Calculated properties

formula  space group  case  theory  remark  result
MoC  P-6m2  Cd on Mo's site  RPBE on r2SCAN geometries  not checked against measurements  solution energy (against bulk Cd and bulk Mo) 5.37 eV
trigonal W$_2$C  P$\bar{3}$1m, trigonal  vanadium at the W position  PBEsol on r2SCAN geometries  not checked against measurements  solution energy (against bulk V and bulk W) -1.00 eV
ZrB2  P6/mmm  Sc on Zr's site  optB86b-vdW on r2SCAN geometries  not checked against measurements; may not be converged with the cell's size  solution energy (against bulk Sc and bulk Zr) 0.05 eV
amorphous GeS$_2$ with one added Ir atom  -  charge state +1, E$_F$ at midgap, averaged over the lowest-energy site of each cell  PBEsol on r2SCAN geometries  not checked against measurements; a learned potential made the glass; the guest binds to a flaw of the glass in some cells; the glass settled further in some cells  solution energy (against bulk Ir) 0.23 eV; solution energy (against a free Ir atom) -8.14 eV
tetragonal Ru$_2$Al$_3$  I4/mmm, tetragonal  Br$_{\mathrm{i}}$, lowest-energy site, Br coordinated by 2 Al and 4 Ru, host Al atoms pushed off their lattice sites, referenced to Br$_2$ gas  r2SCAN meta-GGA  not checked against measurements; the small cell strains the interstitial, raising its energy  solution energy (without zero-point energy) 6.27 eV; solution energy (with zero-point energy) 6.31 eV
amorphous Ni$_{50}$Ta$_{50}$ with one added In atom  -  relaxation started from the biggest holes in the network, averaged over sites  r2SCAN meta-GGA  not checked against measurements; a learned potential made the glass  solution energy (against bulk In) 1.10 eV; solution energy at the easiest hop's saddle (against bulk In) 2.90 eV
Ti2N  P42/mnm  S trapped at a vacancy of N, S next to 6 Ti, including the vacancy's formation, S taken from H2S with release of H2, removed N referred to the pure element  PBEsol on rescaled r2SCAN geometries  not checked against measurements  solution energy (without zero-point energy) 2.63 eV; solution energy (with zero-point energy from r2SCAN) 2.58 eV
TaN  P-6m2  K on Ta's site  r2SCAN meta-GGA  not checked against measurements; a structure wasn't relaxed in its final electronic state  solution energy (against bulk K and bulk Ta) 7.05 eV
amorphous MgAl$_2$O$_4$ with one added Ir atom  -  charge state q = 0, lowest-energy site per supercell, averaged over supercells  r2SCAN meta-GGA  not checked against measurements; a learned potential made the glass  solution energy (against bulk Ir) 4.56 eV; solution energy (against a free Ir atom) -2.54 eV
cubic Ni$_3$Si  Pm$\bar{3}$m, cubic  Cd$_{\mathrm{Si}}$  PBEsol on r2SCAN geometries  not checked against measurements  solution energy (against bulk Cd and bulk Si) 2.94 eV
cubic RuTi  Pm$\bar{3}$m, cubic  N$_{\mathrm{i}}$, lowest-energy site, N coordinated by 2 Ru and 4 Ti, N from NH$_3$ with H$_2$ as by-product  PBEsol on rescaled r2SCAN geometries  not checked against measurements  solution energy (without zero-point energy) 0.83 eV; solution energy (with zero-point energy from r2SCAN) 0.43 eV
an extra Ag atom in amorphous Al2O3  -  charge 0, mean over cells' lowest sites  HSE06 on r2SCAN geometries  not checked against measurements; a learned potential made the glass; the glass settled further in some cells  solution energy (against a free Ag atom) 0.46 eV
an extra Mo atom in amorphous La2Si2O7  -  charge +4, Fermi level at mid-gap, mean over cells' lowest sites  r2SCAN meta-GGA  not checked against measurements; a learned potential made the glass  solution energy (against bulk Mo) 0.18 eV; solution energy (against a free Mo atom) -5.44 eV
amorphous LaAlO3  -  one H2O molecule, at one cell's lowest site, centred 2.26 Å from the nearest atom of the undisturbed glass, closest contact H to O 1.44 Å  r2SCAN on r2SCAN+rVV10 geometries  not checked against measurements; a learned potential made the glass; for the intact gas, which may also react with the glass; a lower site may be missing  solution energy (from the free gas, negative if bound) -0.44 eV
extra germanium atom in amorphous hydrogenated silicon carbide (a-SiC:H) with H content of 42%  -  charge state +2, E$_F$ at midgap, averaged over the lowest-energy site of each cell  r2SCAN+rVV10 on r2SCAN geometries  not checked against measurements; the glass is a bond-switching model; charge or spin leaves the guest in some cells  solution energy (against bulk Ge) 4.08 eV; solution energy (against a free Ge atom) 0.03 eV
Nb4N3  I4/mmm  Fe on Nb's site, the lowest of the inequivalent sites, rich limits set by the pure elements or spontaneous vacancies, ignoring other compounds  PBEsol on r2SCAN geometries  not checked against measurements  solution energy (Nb-rich, Fe from bulk Fe) 2.37 eV; solution energy (N-rich, Fe from bulk Fe) 0.34 eV